Simulation summary

reaction Ru(hfac)2(CO)2(g) + 5 H2(g) + 6 O2(g) → Ru(s) + 6 CO2(g) + 6 CO(g) + 12 HF(g), hfac: hexafluoroacetylacetonate / r2SCAN+rVV10//rev-vdW-DF2 (remark: this method missed its lab check, putting depositions too far uphill) / electronic contribution to the reaction energy -22.46 eV / Gibbs reaction energy at 200 °C, all gases at 1 bar each -31.57 eV / Gibbs reaction energy at 300 °C, all gases at 1 bar each -33.48 eV / Gibbs reaction energy at 400 °C, all gases at 1 bar each -35.39 eV